1. HO2⁻ oxidation of the Si-Si bond in SiH3-SiH3, a cluster model of silicon, in water, 4 extra explicit H2O, [etchant] = 1 M, multistep oxidation pathway: DLPNO-CCSD(T)/CBS//B3LYP-D4 plus ωB97M-V/SMD solvation (remark: this method missed its lab check) Gibbs free energy of the reactant complex relative to the separated reactants at 25 °C 19.8 kJ mol⁻¹, G_rel of the 1st TS (forming Si–O bond, 25 °C, zero at separated reactants) 33.6 kJ mol⁻¹, free energy ΔG of the reaction intermediate referenced to infinitely separated reactants (adduct, 25 °C) 26.3 kJ mol⁻¹, free energy of the second transition state (Si–O bond forming, Si–Si and O–O bonds breaking, hydrogen transfer) with respect to the isolated reactants at 25 °C 49.0 kJ mol⁻¹, G(product complex) − G(separated reactants) at 25 °C -512.7 kJ mol⁻¹
2. aqueous cleavage of the Si-C bond of Si(OH)-CH2 at a corner of the cage Si4(CH2)6, whose other corners bear H (a cluster model of SiC) by acid hydrolysis with H3O⁺, explicit solvation by 3 extra waters, 1 molar etchant, dissociative channel: ωB97M-V/C-PCM//B3LYP-D4 (remark: this method missed its lab check; probably too high, as the hydronium must stay beside the bond) Gibbs free energy of the reactant complex relative to the separated reactants at 25 °C 30.4 kJ mol⁻¹, Gibbs energy of the first transition state relative to the separated reactants (Si-C breaks and 3 H transfers, 25 °C) 156.2 kJ/mol, Gibbs free energy of the intermediate (bond cleaved, nothing in its place) relative to the separated reactants at 25 °C 64.9 kJ mol⁻¹, G(product complex) − G(separated reactants) at 25 °C -37.4 kJ mol⁻¹
3. aqueous cleavage of the Si-N bond of Si(OSi(OH)3)(OH)2-NHSiH3 (a cluster model of nitride with silica on it) by HF, with 3 extra explicit water molecules and 1 M etchant, via an associative route: ωB97M-V/C-PCM//B3LYP-D4 (remark: this method missed its lab check) Gibbs free energy of the reactant complex relative to the separated reactants at 25 °C 12.4 kJ mol⁻¹
4. the aqueous oxidation of the Ge-Ge bond of GeH2(GeH3)-GeH3 (a cluster model of germanium) by HO2⁻, 2 further explicit waters, etchant at 1 mol/L, one-step oxidation: LC-ωPBE-D3(BJ)/SMD//B3LYP-D4 (remark: this method missed its lab check) Gibbs free energy of the reactant complex relative to the separated reactants at 25 °C 27.1 kJ mol⁻¹, ΔG‡ relative to separated reactants for 2 Ge-O bonds forming, Ge-Ge bond breaking, O-O bond breaking and H transfer, 25 °C 151.5 kJ mol⁻¹, G(product complex) − G(separated reactants) at 25 °C -315.2 kJ mol⁻¹
5. solution-phase oxidation of the Si-Si linkage of SiH3-SiH3 (a molecular cluster representing silicon) by Cl2 in water, concerted oxidation with 3 additional explicit waters, etchant concentration 1 mol L⁻¹: ωB97M-V/SMD//B3LYP-D4 (remark: this method missed its lab check) Gibbs free energy of the reactant complex relative to the separated reactants at 25 °C 28.4 kJ mol⁻¹, Gibbs energy of the transition state relative to the separated reactants (Si-O forms, Si-Cl forms, Si-Si breaks, Cl-Cl breaks and 2 H transfers, 25 °C) 98.9 kJ/mol, G(product complex) − G(separated reactants) at 25 °C -360.6 kJ mol⁻¹
6. aqueous-phase oxidation of Ge(SiH3)2(OH)-SiH3 at its Ge-Si bond by a peracetic acid/HF mixture (SiGe cluster model), 3 extra explicit H2O, preassociated etchant at 1 mol/L, concerted oxidation: ωB97M-V/C-PCM//B3LYP-D4 (remark: this method missed its lab check) Gibbs free energy of the reactant complex relative to the separated reactants at 25 °C 19.8 kJ mol⁻¹, Gibbs energy of the transition state relative to the separated reactants (Ge-O forms, Si-O forms, Ge-Si breaks, O-O breaks and H transfer, 25 °C) 72.5 kJ mol⁻¹, G(product complex) − G(separated reactants) at 25 °C -430.5 kJ mol⁻¹
7. H3PO4-promoted aqueous hydrolysis of the Si-Si bond of SiH(SiH3)F-SiH3 (Si cluster model), with 3 extra explicit water molecules and 1 M etchant, via an associative route: LC-ωPBE-D3(BJ)/SMD//B3LYP-D4 (remark: this method missed its lab check) Gibbs free energy of the reactant complex relative to the separated reactants at 25 °C 7.7 kJ mol⁻¹, Gibbs free energy of the first transition state (Si-O bond formation and H transfer) relative to the separated reactants at 25 °C 73.4 kJ mol⁻¹, Gibbs free energy of the first intermediate (adduct) relative to the separated reactants at 25 °C 69.7 kJ mol⁻¹, relative Gibbs energy of TS2 (Si-Si cleavage, 25 °C, separated reactants = 0) 115.9 kJ mol⁻¹, relative free energy of the bond-cleaved second intermediate bearing a new group on its center (25 °C, sum of isolated reactants set to zero) 114.6 kJ mol⁻¹, G(product complex) − G(separated reactants) at 25 °C -67.1 kJ mol⁻¹
8. hydrolysis of the Si–O bond of Si(CH3)(OH)2-OSiH3 (a low-k organosilicate cluster model) in aqueous solution, microsolvated by 2 additional waters, in pure water, associative channel: ωB97M-V/C-PCM//B3LYP-D4 (remark: this method missed its lab check) Gibbs free energy of the reactant complex relative to the separated reactants at 25 °C 14.1 kJ mol⁻¹, free energy of activation from the separated reactants to the first transition state at 25 °C (Si–O bond formation with 2 hydrogen transfers) 116.9 kJ mol⁻¹, Gibbs free energy of the first intermediate (adduct) relative to the separated reactants at 25 °C 116.3 kJ mol⁻¹, ΔG(separated reactants → adduct Int2) at 25 °C 58.0 kJ mol⁻¹, ΔG(separated reactants → TS3, 25 °C) for Si–O cleavage coupled with 3 H transfers 124.6 kJ mol⁻¹, G(product complex) − G(separated reactants) at 25 °C 28.5 kJ mol⁻¹
9. rupture of the Si–O linkage of Si(OH)F2-OH by H3PO4 acting together with H3O⁺ in water, associative reaction path, 1 M etchant as a preformed complex, 3 added explicit waters: r2SCAN-D4/SMD//B3LYP-D4 (remark: this method missed its lab check) Gibbs free energy of the reactant complex relative to the separated reactants at 25 °C 24.1 kJ mol⁻¹, G_rel of the 1st TS (forming Si–O bond, 25 °C, zero at separated reactants) 44.2 kJ mol⁻¹, Gibbs free energy of the first intermediate (adduct) relative to the separated reactants at 25 °C 20.9 kJ mol⁻¹, G(TS2) − G(separated reactants) for H transfer at 25 °C 37.0 kJ mol⁻¹, ΔG(separated reactants → adduct Int2) at 25 °C 35.4 kJ mol⁻¹, ΔG‡ for Si-O bond cleavage via TS3 measured from the separated reactants at 25 °C 44.1 kJ mol⁻¹
10. aqueous cleavage of the Si-Si bond of SiH-Si at a corner of a ten-atom cage cut from silicon and capped with H, as on a (111) face (a cluster model of silicon) by acid hydrolysis with H3O⁺, adduct-free direct pathway, 1 M etchant, 3 added explicit waters: LC-ωPBE-D3(BJ)/SMD//B3LYP-D4 (remark: this method missed its lab check; probably too high, as the hydronium must stay beside the bond) Gibbs free energy of the reactant complex relative to the separated reactants at 25 °C 30.6 kJ mol⁻¹, ΔG(TS) relative to separated reactants (Si–O formation, Si–Si scission, H transfer, 25 °C) 205.1 kJ mol⁻¹, G(product complex) − G(separated reactants) at 25 °C 15.5 kJ mol⁻¹
11. wet-etch step in which HF in water breaks the Si-O bond of the SiO2 cluster model SiF3-OSiH3, with 2 extra explicit water molecules and 1 M etchant, via an associative route: PBE0-D3(BJ)/SMD//B3LYP-D4 (remark: this method missed its lab check) Gibbs free energy of the reactant complex relative to the separated reactants at 25 °C 26.0 kJ mol⁻¹, Gibbs free energy of the first transition state (Si-F bond formation and H transfer) relative to the separated reactants at 25 °C 32.6 kJ mol⁻¹, Gibbs free energy of the first intermediate (adduct) relative to the separated reactants at 25 °C 14.7 kJ mol⁻¹, Gibbs free energy of TS2 (Si–O bond formation with H transfer) relative to the separated reactants at 25 °C 53.2 kJ mol⁻¹, ΔG(separated reactants → adduct Int2) at 25 °C 17.3 kJ mol⁻¹, ΔG‡ for Si-O bond cleavage via TS3 measured from the separated reactants at 25 °C 40.3 kJ mol⁻¹
12. bond-breaking attack by aqueous F⁻ on the Si–O bond of the Hf-silicate model cluster SiF3–OHf(OH)3, with 3 extra explicit water molecules and 1 M etchant, via an associative route: ωB97M-V/SMD//B3LYP-D4 (remark: this method missed its lab check; includes the metal's uptake of water; the metal may hold too few waters; forms with a further bridge, which can be much lower, were left out) Gibbs free energy of the reactant complex relative to the separated reactants at 25 °C -43.8 kJ mol⁻¹, G_rel of the 1st TS (forming Si–F bond, 25 °C, zero at separated reactants) -36.6 kJ mol⁻¹, Gibbs free energy of the first intermediate (adduct) relative to the separated reactants at 25 °C -61.1 kJ mol⁻¹, Gibbs free energy of TS2 (2 H transfers) relative to the separated reactants at 25 °C -18.5 kJ mol⁻¹, ΔG(separated reactants → adduct Int2) at 25 °C -39.1 kJ mol⁻¹, free energy of the third transition state (Si–O bond forming, hydrogen transfer) with respect to the isolated reactants at 25 °C -22.4 kJ mol⁻¹